trigonal Sb₂Te(0001)/cubic boron arsenide (111)B stack; r²SCAN+rVV10; shortest interatomic distance across the interface 2.17 Å; dipole potential step across the interface -0.39 eV
cubic zinc diselenide (100)/silicon carbide (100) (F4̄3m) stack; r²SCAN+rVV10; shortest interatomic distance across the interface 2.00 Å